First-principles data

Crystal & Symmetry & System & Functional & Remark & Result \\
\hline
Na$_{5}$Sb & No. 59 & - & r2SCAN & - & magnetic moment 0.00 μB/atom \\
Sn$_{3}$Ta$_{4}$O$_{13}$ & No. 146 & temperature: 300 & r2SCAN & - & highest directional κ$_{L}$ at room temperature (r2SCAN) 1.45 W/m·K; average lattice thermal conductivity κ$_{L}$ at room temperature without isotope scattering (Boltzmann transport equation, r2SCAN) 1.33 W/m·K; four-phonon scattering fraction for heat-carrying modes at room temperature from the Boltzmann transport equation with r2SCAN 20.4 %; MFP below which phonons contribute 50% of κ$_{lat}$ at room temperature (r²SCAN, BTE) 4.6 nm; phononic thermal conductivity κ$_{ph}$ parallel to the crystallographic a axis at room temperature from the BTE at the r2SCAN level 1.45 W/m·K; b-axis lattice thermal conductivity at room temperature from the Boltzmann transport equation with r2SCAN 1.45 W/m·K \\
(110)-oriented Zn$_{7}$(CN$_{2}$)$_{6}$(OH)F surface & No. 44 & - & r2SCAN+rVV10 & may be polar & E$_{surf}$ 0.86 J m-2 \\
BeGa4S7 & C2 & temperature: 300 & HSE06 & - & lattice thermal conductivity along the most conductive direction at room temperature from the Boltzmann transport equation with HSE06 12.82 W/m·K; isotropic average of κ$_{l}$ at room temperature in the absence of isotopic disorder (HSE06 Boltzmann transport calculation) 11.94 W/m·K; Γ$_{4ph}$/Γ$_{total}$ of heat-carrying modes (300 K, BTE, HSE06) 5.7 %; cutoff MFP giving half of the total lattice thermal conductivity at room temperature by the BTE with the HSE06 hybrid functional 155.2 nm; HSE06 lattice thermal conductivity in the a direction at room temperature from the phonon BTE 12.10 W/m·K; lattice thermal conductivity κ$_{b}$ at room temperature from HSE06 BTE calculations 10.54 W/m·K \\
Rb$_{2}$ZnGaAs$_{2}$Br & No. 119 & - & r2SCAN & - & formation energy per atom -0.92 eV per atom \\
MgAl$_{2}$Se$_{4}$ & No. 166 & - & r2SCAN+rVV10 & - & shear modulus μ 21 GPa; Young's modulus of elasticity 53 GPa \\
Mg$_{2}$VO$_{3}$ & No. 12 & - & r2SCAN+U & - & r2SCAN+U BTE phonon MFP at 50% thermal conductivity accumulation at room temperature 51.0 nm; four-phonon scattering fraction for heat-carrying modes at room temperature from the Boltzmann transport equation with r2SCAN+U 5.2 % \\
V$_{5}$CN$_{4}$ & No. 187 & - & r2SCAN & - & shear modulus μ 245 GPa; Young's modulus of elasticity 593 GPa \\